Calculations on the formation of MoO(NH2NH)(OH)F2 from MoO2F2 and N2H4 via gas-phase addition with ωB97X-D3(BJ) yield a Hirshfeld charge on the Mo in the first reactant of 1.10 e, a H-N distance (reacting bond in the second reactant) of 1.02 Å and a H-N Mayer bond order (reacting bond in the second reactant) of 0.99.

With ωB97X-D3(BJ), we obtain for the gas-phase reaction Mo(cyclo[CH2CHCHCHCHCHCH])(CO)2 + B(OH)(OSiH3)2 → MoH(cyclo[CH2CHCHCHCHCHCH])(OB(OSiH3)2)(CO)2 (second reactant: a molecular model of boron's hydroxyl; surface modeled: silica) a Hirshfeld charge on the Mo in the first reactant of 0.37 e, a H-O distance (reacting bond in the second reactant) of 0.96 Å and a H-O Mayer bond order (reacting bond in the second reactant) of 0.91.